We ran HSE06 hybrid DFT on zirconium substituting for hafnium paired with zirconium substituting for hafnium in polar orthorhombic hafnia (Pca21) (charge -1, spin 1/2, about C1 symmetry, nucleus: Hf with 7 O at 2.06 to 2.23 Å, 3.51 Å from the atom with the most spin) (remark: hardly checked against measurements for such a metal; the electron may be partly the host's own; the isotropic part lacks core polarization) and found that its ¹⁷⁷Hf A-tensor eigenvalue of smallest magnitude is 25.8 MHz, its ¹⁷⁷Hf principal hyperfine coupling constant (middle by magnitude) is 27.5 MHz and its ¹⁷⁷Hf A-tensor eigenvalue of largest magnitude is 28.3 MHz.